Computed values

Compound  Space group  Method  Index of refraction along b at a wavelength of 589 nm  Refractive index at 589 nm for light polarized at 7° to a  589 nm index of refraction with vibration direction nearly normal to (001)
monoclinic Ca2SrBaSe4  P2/m, No. 10  r2SCAN+rVV10 shifted to the HSE06 gap  2.34  2.34  2.35